Simulation summary

dissociation of adsorbed BO into adsorbed B and O on Si-terminated tetragonal MoSi2(112)
functional: optB88-vdW//rev-vdW-DF2
remark: not checked against measurements; the surface itself rearranges; an adsorbed atom has sunk below the surface
reaction energy relative to isolated adsorbed species, without coadsorbate interactions: 0.12 eV

C interstitial at the coincidence-site-lattice interface between tetragonal WSi2(110) and Ti-terminated TiN(111), one solute atom per 0.71 nm², matched at 4:9 surface cells, rotated by 0.2°, TiN strained by 1.2% and 0.4%
functional: r2SCAN
remark: not checked against measurements; an idealized interface, with no sites tried inside the TiN; the conductor would break within itself first
fracture-surface segregation energy of an interstitial solute relative to bulk WSi2, solute on the WSi2 side (negative if bound): -4.76 eV